{"formula": "[AsO(C₂H₃O₂)(OH)]− in water", "case": "trigonal pyramidal, singlet, ligand bound by 1 carboxyl O; ligand, in any protonation state: acetate", "xc": "ωB97M-V/SMD//B3LYP-D4 with no outer waters", "As charge in Knizia's intrinsic atomic orbital scheme [e]": 1.27, "total IAO partial charge on acetate [e]": -0.64, "O(oxo) IAO charge [e]": -1.12, "net charge of the coordinated OH group in the intrinsic atomic orbital basis [e]": -0.50, "IAO charge on the most positive H [e]": 0.382}